Computed values

According to r2SCAN+D3(BJ), RbBSe3 (P2_1/c) ((100)-plane biaxial strain: +0.8%) has an effective mass of electrons of 1.04 m₀.
At the DFT (PBEsol) level, Li2SrNb2O7 (Cmcm) ([010] axis strained uniaxially by -0.5%) shows an effective mass of electrons of 0.45 m₀.
According to SCAN, Pb3HfTi2O9 (Cmmm) (remark: doubtful) has an effective mass of electrons of 0.79 m₀.
According to DFT (PBE), a 2D sheet of BiSbSeTe2 has an effective mass of electrons of 0.10 m₀.
At the DFT (r2SCAN) level, sinoite (disilicon dinitride oxide) ((010)-plane biaxial strain: -3%) shows an effective mass of electrons of 0.46 m₀.
At the DFT (r2SCAN) level, HfSi3C4 (P3m1) (remark: doubtful) shows an effective mass of electrons of 0.83 m₀.
At the DFT (PBE) level, MgZn5O6 (P3m1) (-1% biaxial strain in the (0001) plane) shows an effective mass of electrons of 0.20 m₀.
At the revTPSS level, KLaTi2O6 (Amm2) (applied [100]–[001] shear of +3.38%) shows an effective mass of electrons of 0.99 m₀.
According to DFT (PBEsol), HfSn2SiO8 (Cmmm) ((001)-plane biaxial strain: -1.5%) has an effective mass of electrons of 0.30 m₀.
According to DFT (LDA), CdSSe4 (Pmn21) (+1.6% uniaxial strain along [100]) has an effective mass of electrons of 0.37 m₀.
According to DFT (PBEsol), NiO (nickel oxide) (R-3m) has an effective mass of electrons of 0.91 m₀.
At the PBE+U level, TiWO5 (Cc) ((100)-plane biaxial strain: +1.6%) (remark: doubtful) shows an effective mass of electrons of 1.27 m₀.
According to RPBE, CaAl2TiO6 (I-42m) has an effective mass of electrons of 1.42 m₀.
According to PW91, LuBiSc2O6 (R32) has an effective mass of electrons of 0.54 m₀.
At the DFT (LDA) level, cubic RbPbBr3 (Pm-3m) shows an effective mass of electrons of 0.18 m₀.
At the PBE+D3(BJ) level, In3Se2S (Cm) (-1.5% biaxial strain in the (001) plane) shows an effective mass of electrons of 0.11 m₀.
According to revTPSS, SnZnO2 (P4mm) has an effective mass of electrons of 0.43 m₀.
At the DFT (LDA) level, Ge4SSeTe2 (Pm) (remark: doubtful) shows an effective mass of electrons of 0.22 m₀.
According to DFT (PBEsol), YScGa4N6 (Cm) (-1.6% biaxial strain in the (100) plane) has an effective mass of electrons of 0.66 m₀.
At the GLLB-SC level, PbSn3O4 (Cm) (external pressure of 1 GPa) shows an effective mass of electrons of 0.32 m₀.
At the revPBE level, ordered Sn0.75Ge0.25O2 (Cmmm) ([001] axis strained uniaxially by -3%) shows an effective mass of electrons of 0.19 m₀.
At the DFT (PBE) level, ScNbO4 (P-4m2) (on the lattice of YNbO4) (remark: doubtful) shows an effective mass of electrons of 0.62 m₀.
At the PBEsol+D3(BJ) level, As3N5 (Imm2) (+2.4% biaxial strain in the (100) plane, other dimensions held) shows an effective mass of electrons of 0.29 m₀.
At the GLLB-SC level, MgCdZnO3 (P3m1) ([1-100] axis strained uniaxially by +1.5%) shows an effective mass of electrons of 0.26 m₀.